HSE run on Sn4S3Te [C2/m], on the lattice of Pb4S3Te finished: calculated bandgap = 0.17 eV
HSEsol run on tetragonal Ni2HfSi2 [I4/mmm], at 20 GPa finished: lowest q = 0 optical phonon frequency ν_opt (minus sign if imaginary) = 175.2 cm^-1
GW (G₀W₀@HSE06) run on monoclinic AuCsICl [Cm] finished: calculated E_g (direct) = 6.688 eV
GGA-PBEsol run on rhombohedral GaPdSrBa [R3m] finished: calculated bandgap = 0.00 eV
MACE-MPA-0 (machine-learned potential) run on monoclinic SnTi2MgSrO8 [Cm] (remark: without LO-TO splitting) finished: highest-frequency Γ mode without LO–TO splitting = 657 cm^-1
r²SCAN run on AlB6N4P3 [R3m] (remark: without LO-TO splitting) finished: highest-frequency Γ mode without LO–TO splitting = 1149 cm^-1
r²SCAN run on monoclinic GaIn3TeS3 [Pm], +1% biaxial strain in the (001) plane (remark: without LO-TO splitting) finished: highest-frequency Γ mode without LO–TO splitting = 337 cm^-1
r²SCAN run on orthorhombic Ir3CoTi4La2 [Amm2] finished: mean interatomic distance between cobalt and its 5 nearest neighbouring atoms = 2.478 Å
r²SCAN+rVV10 run on tetragonal AlWTi2 [P4/mmm] finished: DOS within ~0.2 eV of E_F = 0.549 states/eV per atom, mean carrier speed at the Fermi energy = 4.214 10⁵ m/s
r²SCAN+rVV10 run on Ni2GeO6 [C2/m] finished: volume = 10.0 A^3/atom
GGA-PBEsol run on orthorhombic CdCaBaS3 [Cmcm] finished: low-frequency dielectric constant = 14.2
DFT-LDA run on InPd2Cu [Fm-3m] finished: DOS within ~0.2 eV of E_F = 0.400 states/eV per atom, mean carrier speed at the Fermi energy = 8.060 10⁵ m/s
r²SCAN+D3(BJ) run on wolframite-type scandium tantalate, -2% uniaxial strain along [100] finished: volume = 11.5 A^3/atom
GAM run on Sr2WO5 [C2/c], +2.4% biaxial strain in the (001) plane (remark: doubtful) finished: strain energy E_s = 7.524 meV/atom, average in-plane stress (tensile positive) = 3.584 GPa
GGA-PBEsol run on rhombohedral InZnPTe [R3m] finished: maximum phonon frequency at Γ (simulation cell) = 332.5 cm^-1
GGA-PBEsol run on trigonal AlGa2Ni2 [P-3m1] finished: volume = 13.4 A^3/atom